Q: What does MS2 give for rhombohedral intermetallic AlAg (space group R$\bar{3}$m) (in the AlCu lattice)?
A: The density of states within about 0.2 eV of the Fermi energy is 0.315 states/eV per atom.

Task: estimate the GGA-PBE result for tetragonal Cd$_3$SnSe$_2$Te$_2$ (space group P4mm).
Answer: density of states within about 0.2 eV of the Fermi energy 0.255 states/eV per atom

Q: What does GGA-PBEsol give for rhombohedral intermetallic Li$_2$PtPdZn$_4$ (space group R$\bar{3}$m)?
A: The density of states within about 0.2 eV of the Fermi energy is 0.293 states/eV per atom, the shear modulus (VRH average) is 38.87 GPa, the polycrystalline Young's modulus (Hill) is 105.8 GPa, the elastic tensor component C$_{11}$ is 217.6 GPa, the elastic tensor component C$_{12}$ is 94.28 GPa and the elastic tensor component C$_{13}$ is 68.91 GPa.

Q: What does GGA-PBEsol give for orthorhombic HfPtGe$_2$ (hafnium platinum germanide) (space group Pmn2$_1$)?
A: The density of states within about 0.2 eV of the Fermi energy is 0.379 states/eV per atom.

Task: estimate the GGA-PBE result for Ba3Hf3Al2N2 (space group P-4m2).
Answer: density of states within about 0.2 eV of the Fermi energy 0.678 states/eV per atom

Q: What does GGA-PBE give for ThCr2Si2-type Co$_2$BaAs$_2$?
A: The density of states within about 0.2 eV of the Fermi energy is 0.764 states/eV per atom, the DOS spin polarization near E$_F$ is 30.72 % and the largest single-site spin moment (m$_{max}$) is 0.487 Bohr magnetons.

Q: What does GGA-PBE give for monoclinic SiGe$_7$ (space group Cm) (under an applied pressure of 1 GPa)?
A: The density of states within about 0.2 eV of the Fermi energy is 0.023 states/eV per atom.

Task: estimate the GGA-PBEsol result for rock-salt GeC (space group Fm-3m) (+3% biaxial strain in the (001) plane).
Answer: density of states within about 0.2 eV of the Fermi energy 0.439 states/eV per atom, mean Fermi speed 6.891 10⁵ m/s, strain energy 17.41 meV per atom and mean in-plane stress σ$_∥$ (positive = tensile) 9.123 GPa

Task: estimate the GGA-PBE result for rhombohedral CdSnP$_2$ (cadmium tin phosphide) (space group R3m).
Answer: density of states within about 0.2 eV of the Fermi energy 0.124 states/eV per atom

Task: estimate the r²SCAN result for orthorhombic intermetallic VW$_2$ (space group Fmmm) (+0.8% equibiaxial strain in (001)).
Answer: density of states within about 0.2 eV of the Fermi energy 0.538 states/eV per atom and mean Fermi speed 6.246 10⁵ m/s

Task: estimate the WC result for rock-salt ZrN (space group Fm$\bar{3}$m).
Answer: density of states within about 0.2 eV of the Fermi energy 0.332 states/eV per atom and mean Fermi speed 10.22 10⁵ m/s

Q: What does GGA-PBEsol give for hexagonal TiWN$_2$ (titanium tungsten nitride) (space group P$\bar{6}$m2) (under an applied pressure of 4 GPa)?
A: The density of states within about 0.2 eV of the Fermi energy is 0.475 states/eV per atom and the mean Fermi speed is 2.528 10⁵ m/s.

Q: What does PW91 give for delta-WN (-1.5% equibiaxial strain in (0001))?
A: The density of states within about 0.2 eV of the Fermi energy is 0.500 states/eV per atom and the mean Fermi speed is 7.297 10⁵ m/s.

Q: What does GGA-PBE give for hexagonal Ag$_2$CuNbO$_4$ (silver copper niobium oxide) (space group P$\bar{6}$m2) (remark: doubtful)?
A: The density of states within about 0.2 eV of the Fermi energy is 0.269 states/eV per atom.

Q: What does MS2 give for LaPd2Ge2 (space group I4/mmm) (+6.75% shear strain between [100] and [001])?
A: The density of states within about 0.2 eV of the Fermi energy is 0.531 states/eV per atom.

Task: estimate the GGA-PBE result for monoclinic intermetallic Co$_3$Al$_4$ (space group C2/m).
Answer: density of states within about 0.2 eV of the Fermi energy 0.930 states/eV per atom

Q: What does GGA-PBEsol give for η-InCu$_2$?
A: The density of states within about 0.2 eV of the Fermi energy is 0.196 states/eV per atom.

Task: estimate the r²SCAN result for Mo (space group Im-3m).
Answer: density of states within about 0.2 eV of the Fermi energy 0.562 states/eV per atom and mean Fermi speed 8.382 10⁵ m/s

Task: estimate the vdW-DF-C09 result for tetragonal intermetallic Fe$_5$Co$_4$Pd (space group P4/mmm) (+2% biaxial strain parallel to (001), zero out-of-plane strain) (remark: doubtful: the k-mesh, or the interpolation on it, may be too coarse).
Answer: density of states within about 0.2 eV of the Fermi energy 0.730 states/eV per atom and DOS spin polarization near E$_F$ -58.53 %

Task: estimate the GGA-PBEsol result for GeTaCSn (space group P3m1).
Answer: density of states within about 0.2 eV of the Fermi energy 0.663 states/eV per atom

Q: What does GGA-PBEsol give for a 2D form of Hf$_3$VSe$_8$ (hafnium vanadium selenide) (in-plane ε$_{xx}$ = ε$_{yy}$ = -1.6%) (remark: doubtful: the average over energy may be far from the value at the Fermi level itself, and can even change the other way)?
A: The density of states within about 0.2 eV of the Fermi energy is 0.436 states/eV per atom.

Task: estimate the r²SCAN result for cubic intermetallic ScAu$_2$ (space group Fd$\bar{3}$m).
Answer: density of states within about 0.2 eV of the Fermi energy 1.139 states/eV per atom

Task: estimate the r²SCAN result for monoclinic intermetallic WMo$_5$ (space group C2/m) (+3% equibiaxial strain in (100)).
Answer: density of states within about 0.2 eV of the Fermi energy 0.535 states/eV per atom, strain energy 37.75 meV per atom and mean in-plane stress σ$_∥$ (positive = tensile) 12.65 GPa

Q: What does DFT-LDA give for SnSi4 (space group R-3m) (on the lattice of GeSi4)?
A: The density of states within about 0.2 eV of the Fermi energy is 0.183 states/eV per atom.

Task: estimate the GGA-PBE result for CoNi2Si6 (space group Immm).
Answer: density of states within about 0.2 eV of the Fermi energy 0.148 states/eV per atom

Q: What does PBE+D3(BJ) give for tetragonal CuSnO$_2$ (copper tin oxide) (space group P4mm) (-1.5% uniaxial strain parallel to [100])?
A: The density of states within about 0.2 eV of the Fermi energy is 0.421 states/eV per atom, the mean Fermi speed is 3.462 10⁵ m/s and the uniaxial normal stress (compression negative) is -1.986 GPa.

Task: estimate the WC result for PdNi3Si4 (space group Pm) (+1.5% biaxial strain in the (001) plane, other dimensions held).
Answer: density of states within about 0.2 eV of the Fermi energy 0.265 states/eV per atom

Task: estimate the GGA-PBE result for orthorhombic intermetallic Ag$_5$CuSn$_2$ (space group Pmm2) (+3% [100] uniaxial strain, lateral dimensions fixed).
Answer: density of states within about 0.2 eV of the Fermi energy 0.298 states/eV per atom, strain energy 5.432 meV per atom and uniaxial normal stress (compression negative) 2.956 GPa

Task: estimate the r²SCAN result for rock-salt TiN (space group Fm$\bar{3}$m).
Answer: density of states within about 0.2 eV of the Fermi energy 0.411 states/eV per atom and mean Fermi speed 7.254 10⁵ m/s

Q: What does GGA-PBE give for orthorhombic RuTiO$_4$ (ruthenium titanium oxide) (space group Cmmm)?
A: The density of states within about 0.2 eV of the Fermi energy is 0.554 states/eV per atom, the DOS spin polarization near E$_F$ is -38.67 % and the largest single-site spin moment (m$_{max}$) is 0.767 Bohr magnetons.

Task: estimate the RPBE result for orthorhombic NiGe.
Answer: density of states within about 0.2 eV of the Fermi energy 0.294 states/eV per atom

Q: What does GGA-PBEsol give for orthorhombic intermetallic Ru$_2$PtPd$_2$Ni$_3$ (space group Pmm2) (in the Fe$_2$PtPd$_2$Ni$_3$ lattice)?
A: The density of states within about 0.2 eV of the Fermi energy is 1.529 states/eV per atom.